Ti2PtAu (Cmmm) by DFT (PBEsol) -> room-temperature resistivity 18.2 μΩ·cm
Re2Al (I4/mmm) by DFT (PBEsol) -> room-temperature resistivity 13.9 μΩ·cm
HfTaNb (I4mm) by DFT (PBEsol) -> room-temperature resistivity 40.7 μΩ·cm
PtAl₃ (P2₁/m) by DFT (r2SCAN) -> room-temperature resistivity 17.6 μΩ·cm
Mg₂TiCu (I4/mmm), constrained to the Mg₂ZrCu lattice by DFT (PBEsol) -> room-temperature resistivity 48.8 μΩ·cm
PtPd2Ga (Fmmm) by DFT (PBEsol) -> room-temperature resistivity 23.6 μΩ·cm
Y₂SiSe (R-3m) by DFT (PBEsol) -> room-temperature resistivity 30.8 μΩ·cm
Zr₂N (P-31m), constrained to the Zr₂O lattice by DFT (r2SCAN) -> room-temperature resistivity 122.0 μΩ·cm
Ca₂CuB (R3m) by DFT (r2SCAN) -> room-temperature resistivity 26.8 μΩ·cm
BaCuAl3 (I4mm) by DFT (PBEsol) -> room-temperature resistivity 22.7 μΩ·cm
PdNi₃Si₄ (Amm2), -1% isotropic strain within the (100) plane by DFT (PBEsol) -> room-temperature resistivity 11.7 μΩ·cm
PtGaSi (P4/nmm) by DFT (r2SCAN) -> room-temperature resistivity 18.2 μΩ·cm